DFT results

[SevenNet-0 (machine-learned potential)] hexagonal close-packed Pd: lowest zone-center optical phonon frequency (negative if imaginary) = 77.35 cm⁻¹
[RPBE] RbLiClBr [R3m]: electron band mass = 0.43 m_e